Calculated properties

crystal	case	theory	remark	result
amorphous In2O3	In atom (neighbours O at 2.07, 2.08, 2.12, 2.17 and 2.21 Å; nearest metal In at 3.12 Å; 2.23 Å from the defect) at an O vacancy (charge +2; the missing O was bonded to 3 In; nearest metals In at 2.0 Å, In at 2.1 Å, In at 2.2 Å, In at 3.4 Å and In at 3.6 Å)	HSE06 on r2SCAN geometries	such values missed their lab check, which had only other elements; a learned potential made the glass	nuclear quadrupole interaction constant C_Q(¹¹⁵In) -155 MHz; quadrupolar asymmetry 0.18
amorphous In-Ga mixed oxide with a molar In-to-Ga ratio of 1:5	In atom (with a share of the trapped electrons; neighbours O at 2.14, 2.31, 2.38, 2.38 and 2.39 Å; nearest metal Ga at 2.66 Å; 1.99 Å from the defect) at an O vacancy (charge 0; the missing O was bonded to 1 In and 2 Ga; nearest metals Ga at 1.4 Å, In at 2.0 Å, Ga at 2.7 Å, Ga at 2.9 Å and Ga at 3.3 Å)	LAK on r2SCAN geometries	such values missed their lab check, which had only other elements; a learned potential made the glass	nuclear quadrupole interaction constant C_Q(¹¹⁵In) -404 MHz; quadrupolar asymmetry 0.19
amorphous In-Zn oxide (In:Zn = 1:1)	In atom (bonded to 5 O; 2.83 Å from the defect) at interstitial H (charge -1; as a hydroxyl; nearest metals In at 2.5 Å, In at 2.7 Å, In at 2.8 Å, In at 2.8 Å and In at 3.1 Å)	LAK on r2SCAN geometries	such values missed their lab check, which had only other elements; a learned potential made the glass; it may ionize in a larger cell; metals trap two of the electrons, and in HSE06 such forms are almost never as stable as charge +1	nuclear quadrupole interaction constant C_Q(¹¹⁵In) 143 MHz
amorphous multicomponent oxide with In, Ga and Zn cations in a mole ratio of 5:1:6	In atom (bonded to 5 O at 2.09 to 2.20 Å), pristine structure from quench run 6	LAK on r2SCAN geometries	such values missed their lab check, which had only other elements; a learned potential made the glass	nuclear quadrupole interaction constant C_Q(¹¹⁵In) -121 MHz
amorphous In-Ga mixed oxide with a molar In-to-Ga ratio of 1:1	In atom (bonded to 6 O; to 5 O without the defect; 3.87 Å from the defect) at interstitial H (charge -1; as H on metal; nearest metals Ga at 1.8 Å, In at 1.9 Å, In at 3.0 Å, In at 3.6 Å and In at 3.7 Å)	HSE06 on r2SCAN geometries	such values missed their lab check, which had only other elements; a learned potential made the glass; usually not the lowest form at this charge; includes a lasting rearrangement of the glass	nuclear quadrupole interaction constant C_Q(¹¹⁵In) 162 MHz
amorphous In-Ga-Zn oxide (In:Ga:Zn = 2:3:1)	In atom (bonded to 5 O; 2.68 Å from the defect) at interstitial H (charge -1; as a hydroxyl; nearest metals In at 2.6 Å, In at 2.7 Å, In at 2.7 Å, In at 2.8 Å and In at 2.9 Å)	r2SCAN meta-GGA	such values missed their lab check, which had only other elements; a learned potential made the glass; it may ionize in a larger cell; metals trap two of the electrons, and in HSE06 such forms are almost never as stable as charge +1; includes a lasting rearrangement of the glass	nuclear quadrupole interaction constant C_Q(¹¹⁵In) -175 MHz; quadrupolar asymmetry 0.76
amorphous-phase InGaZnO4	In atom (bonded to 5 O; to 6 O without the defect; 2.66 Å from the defect) at an O vacancy (charge +2; the missing O was bonded to 2 In and 2 Ga; nearest metals In at 2.2 Å, Ga at 2.3 Å, Ga at 2.4 Å, In at 2.7 Å and Ga at 3.3 Å)	HSE06 on r2SCAN geometries	such values missed their lab check, which had only other elements; a learned potential made the glass	nuclear quadrupole interaction constant C_Q(¹¹⁵In) -338 MHz
amorphous multicomponent oxide with In, Ga and Zn cations in a mole ratio of 2:1:2	In atom (bonded to 4 O and 1 H; to 5 O without the defect; 1.89 Å from the defect) at an O vacancy holding two H (charge +2; as one H on metal and a hydroxyl; the missing O was bonded to 3 In and 1 Zn; nearest metals Zn at 1.9 Å, In at 2.1 Å, In at 2.2 Å, Ga at 3.7 Å and In at 3.8 Å)	LAK on r2SCAN geometries	such values missed their lab check, which had only other elements; a learned potential made the glass	nuclear quadrupole interaction constant C_Q(¹¹⁵In) -110 MHz
amorphous In-Zn mixed oxide with a molar In-to-Zn ratio of 2:1	In atom (bonded to 6 O; 3.99 Å from the defect) at an O vacancy (charge 0; the missing O was bonded to 1 In and 3 Zn; nearest metals Zn at 1.9 Å, In at 2.2 Å, Zn at 2.3 Å, Zn at 2.3 Å and In at 3.3 Å)	r2SCAN meta-GGA	such values missed their lab check, which had only other elements; a learned potential made the glass; includes a lasting rearrangement of the glass	nuclear quadrupole interaction constant C_Q(¹¹⁵In) 215 MHz; quadrupolar asymmetry 0.68
amorphous In-Ga-Zn oxide (In:Ga:Zn = 10:1:1)	In atom (bonded to 6 O at 2.08 to 2.60 Å), defect-free, quenched sample 6	LAK on r2SCAN geometries	such values missed their lab check, which had only other elements; a learned potential made the glass; the sign means little, as η is near 1	nuclear quadrupole interaction constant C_Q(¹¹⁵In) -197 MHz
amorphous In-Zn mixed oxide with a molar In-to-Zn ratio of 5:1	In atom (neighbours O at 2.13, 2.15, 2.16, 2.18, 2.25 and 2.26 Å; nearest metal In at 3.20 Å; 2.8 Å from the defect) at interstitial H (charge +1; as a hydroxyl; nearest metals In at 2.6 Å, In at 2.7 Å, In at 2.8 Å, In at 2.9 Å and In at 3.0 Å)	r2SCAN meta-GGA	such values missed their lab check, which had only other elements; a learned potential made the glass	nuclear quadrupole interaction constant C_Q(¹¹⁵In) -71 MHz; quadrupolar asymmetry 0.74
amorphous multicomponent oxide with In, Ga and Zn cations in a mole ratio of 3:1:2	In atom (bonded to 5 O; 3.98 Å from the defect) at an O vacancy holding one H (charge -1; as H on metal; the missing O was bonded to 1 In and 3 Zn; nearest metals Zn at 1.7 Å, Zn at 1.9 Å, In at 2.0 Å, Zn at 2.1 Å and Zn at 3.3 Å)	HSE06 on r2SCAN geometries	such values missed their lab check, which had only other elements; a learned potential made the glass; it may ionize in a larger cell; metals trap two of the electrons, and in HSE06 such forms are almost never as stable as charge +1	nuclear quadrupole interaction constant C_Q(¹¹⁵In) 270 MHz
amorphous In-Zn mixed oxide with a molar In-to-Zn ratio of 1:5	In atom (bonded to 5 O; 2.67 Å from the defect) at interstitial H (charge +1; as a hydroxyl; nearest metals Zn at 2.4 Å, Zn at 2.4 Å, Zn at 2.5 Å, Zn at 2.6 Å and Zn at 2.7 Å)	LAK on r2SCAN geometries	such values missed their lab check, which had only other elements; a learned potential made the glass; includes a lasting rearrangement of the glass	nuclear quadrupole interaction constant C_Q(¹¹⁵In) 186 MHz
amorphous In-Zn mixed oxide with a molar In-to-Zn ratio of 1:3	In atom (bonded to 4 O at 2.02 to 2.13 Å), pristine structure from quench run 6	LAK on r2SCAN geometries	such values missed their lab check, which had only other elements; a learned potential made the glass	nuclear quadrupole interaction constant C_Q(¹¹⁵In) 286 MHz
amorphous In-Ga oxide (In:Ga = 2:1)	In atom (bonded to 6 O at 2.10 to 2.46 Å), defect-free, quenched sample 6	LAK on r2SCAN geometries	such values missed their lab check, which had only other elements; a learned potential made the glass	nuclear quadrupole interaction constant C_Q(¹¹⁵In) 243 MHz
amorphous multicomponent oxide with In, Ga and Zn cations in a mole ratio of 1:1:2	In atom (bonded to 6 O; 2.63 Å from the defect) at interstitial H (charge -1; as a hydroxyl; nearest metals Zn at 2.4 Å, In at 2.6 Å, In at 2.7 Å, Ga at 2.9 Å and Zn at 2.9 Å)	LAK on r2SCAN geometries	such values missed their lab check, which had only other elements; a learned potential made the glass; it may ionize in a larger cell; metals trap two of the electrons, and in HSE06 such forms are almost never as stable as charge +1; includes a lasting rearrangement of the glass; the sign means little, as η is near 1	nuclear quadrupole interaction constant C_Q(¹¹⁵In) -253 MHz
amorphous In-Ga mixed oxide with a molar In-to-Ga ratio of 1:2	In atom (bonded to 5 O; 3.93 Å from the defect) at interstitial H (charge -1; as H on metal; nearest metals Ga at 1.6 Å, In at 1.9 Å, Ga at 2.9 Å, Ga at 3.3 Å and In at 3.6 Å)	r2SCAN meta-GGA	such values missed their lab check, which had only other elements; a learned potential made the glass; usually not the lowest form at this charge	nuclear quadrupole interaction constant C_Q(¹¹⁵In) -225 MHz; quadrupolar asymmetry 0.89
amorphous In-Ga mixed oxide with a molar In-to-Ga ratio of 3:1	In atom (bonded to 5 O; 2.56 Å from the defect) at interstitial H (charge +1; as a hydroxyl; nearest metals In at 2.6 Å, Ga at 2.6 Å, Ga at 2.7 Å, In at 2.9 Å and In at 2.9 Å)	LAK on r2SCAN geometries	such values missed their lab check, which had only other elements; a learned potential made the glass	nuclear quadrupole interaction constant C_Q(¹¹⁵In) 177 MHz
amorphous multicomponent oxide with In, Ga and Zn cations in a mole ratio of 3:1:1	In atom (bonded to 5 O; to 6 O without the defect; 2.45 Å from the defect) at an O vacancy (charge +2; the missing O was bonded to 4 In; nearest metals In at 2.2 Å, In at 2.4 Å, In at 2.5 Å, In at 2.8 Å and Zn at 3.3 Å)	r2SCAN meta-GGA	such values missed their lab check, which had only other elements; a learned potential made the glass; includes a lasting rearrangement of the glass	nuclear quadrupole interaction constant C_Q(¹¹⁵In) -228 MHz; quadrupolar asymmetry 0.86
amorphous multicomponent oxide with In, Ga and Zn cations in a mole ratio of 4:1:1	In atom (bonded to 5 O; 3.03 Å from the defect) at interstitial H (charge +1; as a hydroxyl; nearest metals In at 2.6 Å, In at 2.7 Å, In at 2.7 Å, In at 3.0 Å and In at 3.1 Å)	HSE06 on r2SCAN geometries	such values missed their lab check, which had only other elements; a learned potential made the glass	nuclear quadrupole interaction constant C_Q(¹¹⁵In) 240 MHz
amorphous In-Zn mixed oxide with a molar In-to-Zn ratio of 1:2	In atom (bonded to 6 O; 3.86 Å from the defect) at interstitial H (charge -1; as a hydroxyl; nearest metals Zn at 2.3 Å, In at 2.4 Å, Zn at 2.5 Å, Zn at 2.6 Å and In at 3.1 Å)	LAK on r2SCAN geometries	such values missed their lab check, which had only other elements; a learned potential made the glass; it may ionize in a larger cell; metals trap two of the electrons, and in HSE06 such forms are almost never as stable as charge +1; includes a lasting rearrangement of the glass	nuclear quadrupole interaction constant C_Q(¹¹⁵In) -165 MHz
amorphous multicomponent oxide with In, Ga and Zn cations in a mole ratio of 1:2:1	In atom (bonded to 6 O; 2.67 Å from the defect) at interstitial H (charge +1; as a hydroxyl; nearest metals Zn at 2.4 Å, Ga at 2.5 Å, In at 2.7 Å, Zn at 2.8 Å and Zn at 2.9 Å)	HSE06 on r2SCAN geometries	such values missed their lab check, which had only other elements; a learned potential made the glass	nuclear quadrupole interaction constant C_Q(¹¹⁵In) -178 MHz
amorphous multicomponent oxide with In, Ga and Zn cations in a mole ratio of 2:1:1	In atom (bonded to 4 O and 1 H; to 6 O without the defect; 1.97 Å from the defect) at an O vacancy holding two H (charge 0; as two H on metals; the missing O was bonded to 1 In, 2 Ga and 1 Zn; nearest metals Ga at 1.7 Å, Zn at 1.8 Å, In at 2.2 Å, Ga at 3.1 Å and In at 3.7 Å)	LAK on r2SCAN geometries	such values missed their lab check, which had only other elements; a learned potential made the glass	nuclear quadrupole interaction constant C_Q(¹¹⁵In) 207 MHz
amorphous multicomponent oxide with In, Ga and Zn cations in a mole ratio of 1:3:2	In atom (bonded to 5 O; 3.84 Å from the defect) at an O vacancy (charge +2; the missing O was bonded to 2 Ga; nearest metals Ga at 1.6 Å, Ga at 2.7 Å, Zn at 2.8 Å, Ga at 3.1 Å and In at 3.5 Å)	LAK on r2SCAN geometries	such values missed their lab check, which had only other elements; a learned potential made the glass; includes a lasting rearrangement of the glass	nuclear quadrupole interaction constant C_Q(¹¹⁵In) -198 MHz
amorphous multicomponent oxide with In, Ga and Zn cations in a mole ratio of 2:1:3	In atom (bonded to 5 O; 3.75 Å from the defect) at an O vacancy with one H 3.6 Å away (charge -1; as H on metal; the missing O was bonded to 1 In, 2 Ga and 1 Zn; the metals nearest to the vacant site are Ga at 1.3 Å, In at 1.7 Å, Zn at 2.7 Å, Ga at 3.1 Å and Zn at 3.3 Å)	HSE06 on r2SCAN geometries	such values missed their lab check, which had only other elements; a learned potential made the glass; metals trap two of the electrons, and in HSE06 such forms are almost never as stable as charge +1	nuclear quadrupole interaction constant C_Q(¹¹⁵In) -177 MHz
amorphous multicomponent oxide with In, Ga and Zn cations in a mole ratio of 5:1:3	In atom (bonded to 5 O; 3.00 Å from the defect) at an O vacancy (charge +2; the missing O was bonded to 3 In and 1 Zn; nearest metals Zn at 2.2 Å, In at 2.4 Å, In at 2.5 Å, In at 2.6 Å and In at 3.0 Å)	r2SCAN meta-GGA	such values missed their lab check, which had only other elements; a learned potential made the glass	nuclear quadrupole interaction constant C_Q(¹¹⁵In) 257 MHz; quadrupolar asymmetry 0.23